Computed values

Formula & System & Theory & Remark & Shortest bond length O-Ti [Å] & Longest bond length O-Ti [Å] & Bond length O-Hf (to the adsorbate) [Å] \\
\hline
(111) face of TiN with a full O adlayer, one-third H-capped, occupying the positions of the missing next N layer & surface O atom (bonded to 3 Ti, and to Hf of the adsorbate; 0.1 Å above the adsorbate-free surface's top heavy atom) beside intact adsorbed Hf(OMe)4, surface coverage 1.08 nm⁻² & r2SCAN+rVV10 & an idealized termination & 2.10 & 2.11 & 2.16 \\